Calculated properties

r²SCAN ΔSCF predicts that the H interstitial in alpha-beryllium oxide (charge -1, atom: Be with 4 O at 1.58 to 1.67 Å, 3.2 Å from the defect) (remark: such values missed their lab check, which had only other elements; functionals differ on Be's initial-state shifts) has an initial-state contribution to the Be 1s core-level shift relative to the perfect crystal of -0.74 eV and a final-state contribution to the Be 1s core-level shift relative to the perfect crystal of 0.00 eV.